Calculated properties

Crystal & Case & Theory & Remark & ¹⁷O C_Q [MHz] \\
\hline
amorphous InGaZnO4 (cooled at 3 K/ps) & O atom (bonded to 1 In, 1 Ga and 2 Zn; 3.31 Å from the defect) at an O vacancy (charge 0; the missing O was bonded to 1 In, 1 Ga and 1 Zn; nearest metals Ga at 1.5 Å, Zn at 1.8 Å, In at 1.8 Å, In at 3.4 Å and Zn at 3.4 Å) & LAK on r²SCAN geometries & such values missed their lab check; a learned potential made the glass & 2.73 \\